* α-alumina, Mo_i defect, charge +1, spin 1/2, about Ci symmetry, nucleus: Al with 6 O at 1.83 to 2.00 Å, 2.85 Å from the atom with the most spin, mean of 2 alike: PBEsol on HSE06 geometries (remark: the sign means little, as η is near 1) e²qQ/h of ²⁷Al -2.28 MHz
* wurtzite aluminum nitride, N_i–N_i center, charge -1, spin 1/2, about C1 symmetry, nucleus: Al with 5 N at 1.93 to 2.04 Å, 2.04 Å from the atom with the most spin: DD-PBE0 on HSE06 geometries e²qQ/h of ²⁷Al -1.99 MHz, atomic spin population (Voronoi partitioning) 0.015 electrons